Task: estimate the transition-state theory on r2SCAN+rVV10 (no better than guessing on published processes) result for the initial uptake of SnCl4 with no inhibitor on clean Si(100)-p(2×2) with buckled dimers vs. amorphous HfO2 with 6.7 OH/nm² (P_prec = 10 Pa) (remark: this method missed its lab check on sticking probabilities; first steps on ideal surfaces, not a film's selectivity; one patch of a glass that a learned potential made; this approach missed its lab check on selectivity; uptake on HfO2 may be too high; uptake on bare Si may be too high).
Answer: base-10 logarithm of the relative uptake rate on bare silicon versus HfO2 at 250 °C 0.0, base-10 logarithm of the relative uptake rate on bare silicon versus HfO2 at 400 °C 0.0 and base-10 logarithm of the relative uptake rate on bare silicon versus HfO2 at 550 °C 0.2

Task: estimate the ωB97M-V/C-PCM//B3LYP-D4 result for the aqueous oxidation of the Si-H bond of Si(OH)2F-H by HO2⁻ (3 further explicit waters, etchant at 1 mol/L, multistep oxidation) (remark: this method missed its lab check; the change with temperature is unreliable; probably too high, as this functional overestimates saddles with a long O-O bond).
Answer: log10 of the Eyring rate constant per bond (s⁻¹) at 80 °C and 1 M etchant 2.9

Q: What does transition-state theory on optB88-vdW//r2SCAN+rVV10 give for the reaction [C5H14NSi]* + Ta(NMe2)5 → NMe2* + [C5H14NSi]Ta(NMe2)4* (Ta(NMe2)5 = pentakis(dimethylamido)tantalum) at a full inhibitor layer of (dimethylamino)trimethylsilane (bound by SiMe3(NMe2) → SiC5H14N* + ½ H2; 1.9 per nm²), less one molecule per cell, on Ru (0001), bare (10 Pa gas pressure, 1.57 nm² cell) (remark: not checked against measurements; from a constrained structure, not a true saddle; with estimated vibrations)?
A: The log10(k/s⁻¹) from the adsorbed state at 250 °C is -23.6.

Q: What does transition-state theory on r2SCAN+rVV10 give for the reaction Si-O + H2O → Si-OH + H-O of one molecule with one Si-O bond in amorphous-phase SiO2 (for one 1.63 Å Si–O bond chosen for its low-energy transition state, attacked Si coordinated by 4 O, leaving O by 2 Si, Si–O–Si angle 117°) (remark: not checked against measurements; a learned potential made the glass; the attacked bond doesn't fully break; no tunnelling or back reaction)?
A: The log10 of the pre-exponential factor in s⁻¹ at 900 °C, including the zero-point contribution is 11.5.